Calculated properties

| crystal | symmetry | system | measured | theory | calculated Eg [eV] |
|---|---|---|---|---|---|
| barium monoaluminate | C2 | - | BaAl2O4 (P63): band gap 5.8 eV (approximate) | HSE06 | 5.62 |
| PbZn4Te2Se3 | Cm | - | - | HSE06 | 2.04 |
| PtRh2Al4 intermetallic | Cmmm | - | - | LDA | 0.00 |
| Sr3Ga3Ge2SbO14 | P321 | +3% biaxial strain in the (0001) plane, other dimensions held | - | DD-RSH-CAM | 6.78 |
| RaSnCl6 (radium tin chloride) | R-3 | - | - | r²SCAN+SOC | 3.17 |
| GeSi2 | I41/amd | at 0.5 GPa | - | TPSSh | 1.01 |
| Zr2TiN3 (zirconium titanium nitride) | Immm | - | - | r²SCAN+D3(BJ) | 0.00 |
| In2Al2N3As | Cm | - | - | LDA | 0.00 |
| Hf2N | R-3m | - | - | HSE06 | 0.00 |
| CdZn3Se3Te | P3m1 | +1.5% uniaxial strain along [11-20], other dimensions held | - | B1WC | 0.64 |
| B2Cl3I3 | Pm | - | - | GW (G0W0@HSE06) | 6.09 |
| Mo2Al3 intermetallic | Fdd2 | on the lattice of Nb2Al3 | - | HSE06 | 0.00 |
| LaMn2Si2 | I4/mmm | - | - | HSE06 | 0.00 |
| Y3Au2Ga intermetallic | P4/mmm | +1.5% uniaxial strain along [100], other dimensions held | - | HSE12s+SOC | 0.00 |
| NiCu2In4 | R-3m | on the lattice of NiAu2In4 | - | HSE06 | 0.00 |
| RuCo3Al4 intermetallic | P4/mmm | - | - | HSE06 | 0.00 |